At the r²SCAN with HSE06 band edges level, interstitial Zr in BaZrN2 (P4/nmm) (remark: further charges may be stable) shows a (4+/3+) CTL above the VBM of 1.99 eV, a (4+/3+) CTL below the CBM of 0.08 eV, a (3+/2+) CTL above the VBM of 2.02 eV, a (3+/2+) CTL below the CBM of 0.05 eV, a (2+/+) CTL above the VBM of 2.05 eV and a (2+/+) CTL below the CBM of 0.02 eV.
According to DFT (r2SCAN), Al and Ga on each other's sites in Ga3AlO6 (P-1) (charge: 0) has an antisite pair formation energy (nearby sites) of 0.01 eV.
According to r²SCAN+rVV10, the AlInMnTe<sub>4</sub>(100) surface (I-4) (top layer half a plane of Te, then MnInAl) has a vertical relaxation of surface tellurium (negative towards the centre of the slab) of 0.15 angstrom.
According to r²SCAN+rVV10, ordered InAs<sub>0.875</sub>P<sub>0.125</sub> (F-43m) has an atomic volume of 27.8 Å³/atom.